With DFT-PBEsol, we obtain for Mg2LaTaO6 in R-3 a lowest zone-center optical phonon frequency (negative if imaginary) of 74.15 cm^-1, an average high-frequency dielectric constant of 4.347, a n_∞ (orientational average) of 2.085 and an extraordinary minus ordinary refractive index of 0.055.
With DFT-PBEsol, we obtain for MgSc2SiO6 in I4/m a lowest zone-center optical phonon frequency (negative if imaginary) of -279.1 cm^-1, an average high-frequency dielectric constant of 5.031, a n_∞ (orientational average) of 2.243 and an extraordinary minus ordinary refractive index of 0.216.